First-principles data

With LAK on r²SCAN geometries, we obtain for a Zn atom (bonded to 5 O; 2.84 Å from the defect) at interstitial H (charge -1; as H on metal; nearest metals Zn at 1.6 Å, Ga at 2.0 Å, Zn at 2.2 Å, Zn at 2.8 Å and Ga at 2.9 Å) in amorphous InGaZnO₄ generated with a cooling rate of 3 K/ps (remark: such values missed their lab check; a learned potential made the glass; usually not the lowest form at this charge) a ⁶⁷Zn quadrupole coupling constant (C_Q) of 17.4 MHz.